Computed values

elementary step CCCC* → CCC* + C* on Al3Sc(111) with mixed Al/Sc termination by harmonic transition-state theory on rev-vdW-DF2 (remark: this method missed its lab check on barriers; an adsorbed atom has sunk below the surface) => log₁₀(k_−1/s⁻¹), reverse step, per site with θ = 1 for each reacting adsorbate, T = 300 °C -4.1
bond scission of adsorbed AlHCl that gives AlCl* and H* on ruthenium (0001) by harmonic transition-state theory on r²SCAN+rVV10//rev-vdW-DF2 (remark: the same calculation in rev-vdW-DF2 missed its lab check on barriers) => log₁₀(k_−1/s⁻¹), reverse step, per site with θ = 1 for each reacting adsorbate, T = 300 °C 12.6